Computed values

Calculations on a (010)-oriented surface of hafnium titanium germanide HfTiGe2 (space group #38) (5.7 Å thick layer) with PET-OMat-S (machine-learned potential) yield a surface energy of 1.51 J/m². With DFT (PBE), we obtain for a neutral titanium-on-silicon antisite defect (10-fold site) in titanium nickel silicide TiNiSi4 (space group #166) (24-site supercell) a mean outward shift of the defect site's first shell of neighbours of 0.019 Å and a largest shift of a host atom of 0.196 Å. Calculations on the copper niobium oxide CuNbO3 (space group #167) with AM05 (remark: doubtful: it includes the strain energy of another functional's geometry) yield a formation energy of -1.91 eV per atom. Calculations on the (110) surface of MgLuLi2 (space group Fm-3m) (5.0 Å film) with DFT (PBE) yield a mean distance to the nearest neighbour of 3.126 Å, a distance between the film's outermost nuclei of 4.107 Å and a shortest distance between two atoms of 3.124 Å.